DFT results

compound & system & theory & remark & reaction energy of the ligand's uptake [eV] \\
\hline
α-AlF$_{3}$(01-12), 5c site & reaction Al(Me2amd)* + F* + H(Me2amd)(g) → Al(Me2amd)2* + HF(g) (Me2amd = N,N'-dimethylacetamidinate) at a top Al atom (originally bonded to 5 F), 1.92 nm² supercell & RPBE//r2SCAN+rVV10 & not checked against measurements; a state may be metastable & 2.51 \\